1. ordered CdTe0.25S0.75 (space group P-43m), +2.4% uniaxial deformation along [111], cell otherwise fixed: LDA lowest optical phonon frequency at Γ (imaginary shown as negative) 47.65 cm^-1